When tetragonal YIn2Sn in P4/mmm, no. 123 is calculated with r2SCAN, the bulk modulus B is 62 GPa. We ran r2SCAN on Tl3VS4 in I-43m and found that its bulk modulus B is 26 GPa. When Hf2N2S in Immm is calculated with r2SCAN, the bulk modulus B is 144 GPa. When YBiV2O8 in I-4m2 is calculated with r2SCAN, the bulk modulus B is 131 GPa. When tetragonal BaCdBi2 in I4/mmm, no. 139 is calculated with r2SCAN, the bulk modulus B is 34 GPa. We ran r2SCAN on monoclinic Sc2Zr3N4 in C2/m, no. 12 and found that its bulk modulus B is 194 GPa. When orthorhombic CuPtSbS3 in P2_12_12_1, no. 19 is calculated with r2SCAN, the bulk modulus B is 63 GPa. We ran r2SCAN on Zr(SO4)2 in Pnma and found that its bulk modulus B is 83 GPa.